Calculated properties

LAK run on CdZn₄SeTe₄ (Cm, No. 8), neutral missing zinc atom (VZn) (site 1 of 4), 30-atom cell finished: calculated widest gap near the Fermi level = 1.235 eV, calculated gap between filled and empty levels = 0.000 eV
r²SCAN run on SrAg₃Ga₂ (C2/m, No. 12), (100) surface plane, 14.8 Å film finished: work function = 3.3 eV